Rh2Si [Pnma] (averaged over orientations, single crystal with fully diffuse surfaces) was studied in r2SCAN+SOC + a Boltzmann size-effect model (remark: not checked against measurements; its bulk resistivity comes from a calculation that missed its lab check), where its thin-film resistivity at 295 K (5 nm thick) equals 78.4 μΩ cm, its thin-film resistivity at 295 K (10 nm thick) equals 70.1 μΩ cm, its thin-film resistivity at 295 K (20 nm thick) equals 66.2 μΩ cm and its thin-film resistivity at 295 K (50 nm thick) equals 64.0 μΩ cm.
Within HSE06-D3(BJ)//r2SCAN+rVV10, the etch step (*O)2SnF2 + H2O(g) → (*O)SnF2(OH) + *OH (H2O breaking the Sn-O back bond; once the site has reacted with 1 HF; Sn in place of the reacting Si atom; the site also has a dative bond to *OH) on α-cristobalite SiO2(101) surface with 4.9 single silanols/nm² (1.63 nm² cell) (remark: the saddle covers only part of the step) is found to have a theoretical gap of the thin slab with its surface states (at the transition state) of 6.79 eV.
Within optB88-vdW//r2SCAN+rVV10, the reaction HfCp(NMe2)3 → Hf(C5H5)(NMe2)2* + NMe2* (HfCp(NMe2)3 = (cyclopentadienyl)tris(dimethylamido)hafnium) at a full inhibitor layer of acetic acid (bound by AcOH → C2H3O2* + ½ H2; 7.6 per nm²) on clean Ru(0001) surface (1.57 nm² cell) (remark: not checked against measurements; a structure isn't fully relaxed; a surface atom is drawn up, over an unknown barrier; from a constrained structure, not a true saddle) is found to have a transition-state energy (relative to the separated reactants) of 6.28 eV, an activation barrier (from the adsorbed state) of 7.06 eV and a shift of the transition-state energy by the inhibitor (inhibited less uninhibited surface, each at its best site) of 7.99 eV.
Within HSE06, diffusion of interstitial Pt in 4H-SiC (path: the lowest for long-range travel within one plane, charge +2) (remark: a rival form or path lies close; not checked against measurements) is found to have a lowest principal value of the saddle's elastic dipole less the ground state's orientation average (positive if it expands the crystal) of -12.1 eV, a middle principal value of the saddle's elastic dipole less the ground state's orientation average (positive if it expands the crystal) of 3.0 eV and a highest principal value of the saddle's elastic dipole less the ground state's orientation average (positive if it expands the crystal) of 8.0 eV.
Within r2SCAN+rVV10//rev-vdW-DF2, CH4 on Ni/Si-terminated NiSi(111) (remark: the same calculation in rev-vdW-DF2 missed its lab check on binding energies) is found to have a harmonic free energy of adsorption at 10 Pa (200 °C) of 0.64 eV, a harmonic free energy of adsorption at 10 Pa (300 °C) of 0.79 eV and a harmonic free energy of adsorption at 10 Pa (400 °C) of 0.94 eV.
Within r2SCAN, oxygen at the sigma-3 (110) CSL twist boundary of body-centred cubic Mo (most stable interstitial site, one solute atom per 0.84 nm²) (remark: this method missed its lab check) is found to have a segregation energy from an interstitial site in bulk Mo (negative if bound) of -1.50 eV.
Within scalar-relativistic CCSD(T), a free pair of neutral sulfur and platinum atoms (lowest electronic state found, relative to the separate atoms) (remark: not checked against measurements) is found to have an interaction energy (0.45 Å apart) of 2410.2 eV, an interaction energy (0.5 Å apart) of 1738.3 eV, an interaction energy (0.6 Å apart) of 964.3 eV, an interaction energy (0.7 Å apart) of 570.9 eV, an interaction energy (0.8 Å apart) of 347.5 eV and an interaction energy (0.9 Å apart) of 210.9 eV.
Within ωB97M-V//ωB97X-D3(BJ), the I-loss channel forming CFBr⁻ in DEA to gaseous CFBrI (remark: not checked against measurements) is found to have a thermochemical threshold energy at 0 K of -0.09 eV.